r2SCAN+rVV10 gives LaP(100) [Fm-3m] on a NiO(100) [Fm-3m] substrate a work of separation of 0.961 J m⁻², a shortest distance across the interface of 2.72 angstrom and an interface dipole of -0.148 eV.

r2SCAN+rVV10 with HSE06 band edges gives Ba₂TiO₄(001) [P2₁/c] on a SrTiO₃(100) [Pm-3m] substrate a valence band discontinuity ΔE_v (positive if higher in Ba₂TiO₄) of -0.0838 eV and a conduction band discontinuity ΔE_c (positive if higher in Ba₂TiO₄) of 2.35 eV.

r2SCAN+rVV10 with HSE06 band edges predicts that MnF₂(110) [P4₂/mnm] on a CdTe(100) [F-43m] substrate, lattice match 2 has a valence band discontinuity ΔE_v (positive if higher in MnF₂) of -2.12 eV and a conduction band discontinuity ΔE_c (positive if higher in MnF₂) of 1.41 eV.

r2SCAN+rVV10 gives SrAg₅(10-10) [P6/mmm] on an InBr(010) [Cmcm] substrate a shortest distance across the interface of 2.73 angstrom and an interface dipole of -0.108 eV.

r2SCAN+rVV10 with HSE06 band edges predicts that CuAlS₂(110) [I-42d] on a GaP(110) [F-43m] substrate has a valence band discontinuity ΔE_v (positive if higher in CuAlS₂) of -0.603 eV and a conduction band discontinuity ΔE_c (positive if higher in CuAlS₂) of 0.320 eV.

r2SCAN+rVV10 gives Ti₂AlN(0001) [P6₃/mmc] on a BN(111)A [F-43m] substrate, lattice match 4 a shortest distance across the interface of 1.95 angstrom and an interface dipole of -2.22 eV.

r2SCAN+rVV10 predicts that P4/nmm LaOF(001) on P63/mmc WSe2(0001) has a work of separation of 0.370 J m⁻², a shortest distance across the interface of 3.01 angstrom and an interface dipole of 0.104 eV.

r2SCAN predicts that Y₃Mo on top of amorphous ZrO₂ (remark: a learned potential made the glass; this method failed a lab check: effective work function on HfO₂) has an effective work function of the metal on the dielectric of 3.56 eV.

r2SCAN+rVV10 gives SrZrO₃(001) [Pnma] on a SnO₂(100) [P4₂/mnm] substrate a shortest distance across the interface of 2.00 angstrom and an interface dipole of -1.53 eV.

r2SCAN+rVV10 with HSE06 band edges gives MgO(100) [Fm-3m] on a SnSe(010) [Cmcm] substrate a valence band discontinuity ΔE_v (positive if higher in MgO) of -1.77 eV and a conduction band discontinuity ΔE_c (positive if higher in MgO) of 4.43 eV.

r2SCAN+rVV10 with HSE06 band edges gives an InOBr/antimonene van der Waals heterostructure a conduction band discontinuity ΔE_c (positive if higher in InOBr) of -0.796 eV.

r2SCAN+rVV10 gives Au(111) [Fm-3m] on an AlF₃(0001) [R-3c] substrate, lattice match 4 (remark: this method failed a lab check: work of separation) a work of separation of 0.211 J m⁻².